First-principles data

crystal, case, theory, remark, result
bare Ru(0001) surface, "reaction Ru(tmm)(CO)3 → C7H5O3Ru* + H* (by C-H scission; Ru(tmm)(CO)3 = tricarbonyl(trimethylenemethane)ruthenium) at a full inhibitor layer of octylphosphonic acid (bound by OctPO3H2 → PC8H18O3* + ½ H2; 5.7 per nm²), less one molecule per cell,, 1.57 nm² surface unit cell, gas-phase pressure of 10 Pa", transition-state theory on rev-vdW-DF2//r²SCAN+rVV10, "not checked against measurements; from a constrained structure, not a true saddle; the final products' energy is unknown; the reference layer relaxed to a lower form; with estimated vibrations", "log10(r_net / s⁻¹) per site at 150 °C, competing reactions neglected -38.9; log10(r_net / s⁻¹) per site at 250 °C, competing reactions neglected -31.7; log10(r_net / s⁻¹) per site at 350 °C, competing reactions neglected -26.8"
bare W(110) surface, "reaction [C4H9S]* + HfI4 → I* + [C4H9S]HfI3 at a full inhibitor layer of butanethiol (bound by BuSH → C4H9S* + ½ H2; 6.1 per nm²), less one molecule per cell,, 1.48 nm² surface unit cell, gas-phase pressure of 10 Pa", transition-state theory on optB88-vdW//r²SCAN+rVV10, "not checked against measurements; from a constrained structure, not a true saddle; the reference layer relaxed to a lower form; the top may be a constrained point on the way into the layer; with estimated vibrations", log10 of the rate constant from the adsorbed state in s⁻¹ at 250 °C -11.7
"clean, unfunctionalized surface of amorphous HfO2", "reaction Ru(EtCp)2 → Ru(EtCp)* + EtCp* (Ru(EtCp)2 = bis(ethylcyclopentadienyl)ruthenium), 1.19 nm² surface unit cell, gas-phase pressure of 10 Pa", transition-state theory on HSE06-D3(BJ)//r²SCAN+rVV10, r2SCAN+rVV10 missed its lab check on sticking probabilities; a lower path may exist; crowded by its periodic images; one patch of a glass that a learned potential made, "activation energy of the reaction from the adsorbed state, from the local Arrhenius slope at 250 °C 2.48 eV; log10 of the rate constant from the adsorbed state in s⁻¹ at 250 °C -10.7; log10 of forward reaction events per site per second at 250 °C, disregarding the reverse reaction -10.8"
"SiO2(101) (α-cristobalite, NH2 coverage 4.9 nm⁻²)", "reaction Mo(CO)6 → Mo(CO)5* + CO, 1.63 nm² surface unit cell, gas-phase pressure of 10 Pa", transition-state theory on optB88-vdW//r²SCAN+rVV10, "r2SCAN+rVV10 missed its lab check on sticking probabilities; the slab has a lower form; the surface is metastable, as it has a lower form", "activation energy of the reaction from the adsorbed state, from the local Arrhenius slope at 250 °C 1.04 eV; log10 of the rate constant from the adsorbed state in s⁻¹ at 250 °C 2.7; log10 of the reverse rate constant in s⁻¹ at 250 °C 6.3; log10 of the reactive sticking probability at 250 °C -9.0"
hydroxylated (0001) surface of hexagonal La2O3 with 10.0 OH groups per nm², "reaction MoO2Cl2 → MoO2Cl* + Cl* at a full inhibitor layer of butanethiol (bound by BuSH + OH* → C4H9S* + H2O; 5.8 per nm²), 1.20 nm² surface unit cell, gas-phase pressure of 10 Pa", transition-state theory on rev-vdW-DF2//r²SCAN+rVV10, "not checked against measurements; from a constrained structure, not a true saddle; the slab has a lower form; the surface has many forms, and lower ones may exist; with estimated vibrations", log10 of the rate constant from the adsorbed state in s⁻¹ at 400 °C -1.0
Ru(0001) surface covered by disordered RuO2 with 3.8 OH/nm² (Ru native-oxide model), "reaction O-H* + Zr(NMe2)4 → O-Zr(NMe2)3* + HNMe2 (Zr(NMe2)4 = tetrakis(dimethylamido)zirconium), supercell area of 1.57 nm²", RPBE//r²SCAN+rVV10, not checked against measurements; its electronic state is in doubt; one patch of a glass that a learned potential made, "energy of the adsorbed products relative to the separated reactants -0.48 eV; ΔE_rxn (separated reactants → separated products) -0.39 eV; reaction energy including product desorption, relative to the separated reactants, with the surface annealed -0.34 eV; byproduct desorption energy, E_des 0.09 eV"
Mo(110) with a (2×1) overlayer of 0.5 ML O in threefold hollow sites, "bis(ethylcyclopentadienyl)ruthenium adsorbed on a full inhibitor layer of aniline (bound by aniline → C6H6N* + ½ H2; 3.9 per nm²), 1.82 nm² surface unit cell, gas-phase pressure of 10 Pa", transition-state theory on r²SCAN+rVV10, not checked against measurements; with estimated vibrations, "log10(equilibrium coverage) of the molecularly adsorbed species at 250 °C, as a fraction of sites and with reactions neglected -8.4"
bare Cu(111) surface, "(cyclopentadienyl)tris(dimethylamido)hafnium adsorbed on a full inhibitor layer of butyltrihydroxysilane (bound by Si(nBu)(OH)3 → SiC4H11O3* + ½ H2; 5.4 per nm²), less one molecule per cell,, supercell area of 1.48 nm²", rev-vdW-DF2//r²SCAN+rVV10, not checked against measurements; the reference layer relaxed to a lower form, energy change on adsorption of the intact molecule (negative if bound) -0.50 eV